With r2SCAN molecular dynamics, we obtain for one impact of a neutral 50 eV Ar atom on bare (100) face of Si with tilted dimers in p(2×2) periodicity (incident at 75° from the normal, on a line that passes 0.90 Å from Si at the top and 1.96 Å from Si 0.7 Å below the top, slab at 0 K, depths below the host's highest atom, negative above it) (remark: one trajectory, not a mean) a kinetic energy of the slab (at 112.8 fs) of 4.51 eV and a kinetic energy of the slab (at 153.3 fs) of 2.60 eV.
With r2SCAN molecular dynamics, we obtain for one impact of a neutral 14.3 eV Xe atom on pristine platinum (111) surface (approach at 45° from perpendicular, extrapolated incoming path passing two first-layer Pt atoms at 1.09 and 1.00 Å, target temperature 0 K, depth increasing inward from the highest host atom) (remark: one trajectory, not a mean) a kinetic energy of the slab (at 1.3 fs) of 0.00 eV, a kinetic energy of the slab (at 16.5 fs) of 0.00 eV, a kinetic energy of the slab (at 30.6 fs) of 0.00 eV, a kinetic energy of the slab (at 44.8 fs) of 0.00 eV, a kinetic energy of the slab (at 59 fs) of 0.01 eV and a kinetic energy of the slab (at 73.7 fs) of 0.09 eV.
With r2SCAN molecular dynamics, we obtain for one impact of a neutral 50 eV Ar atom on clean (-111) surface of monoclinic HfO2 (incidence: normal, impact parameters: 0.83 Å (O, 1.0 Å deep) and 1.46 Å (Hf, 1.5 Å deep), slab temperature: 0 K, depth origin: topmost host atom, positive downward) (remark: one trajectory, not a mean) a kinetic energy of the slab (at 0.8 fs) of 0.00 eV, a kinetic energy of the slab (at 5 fs) of 0.00 eV, a kinetic energy of the slab (at 9.2 fs) of 0.00 eV, a kinetic energy of the slab (at 13.4 fs) of 0.10 eV, a kinetic energy of the slab (at 17.9 fs) of 2.36 eV and a kinetic energy of the slab (at 23.4 fs) of 12.23 eV.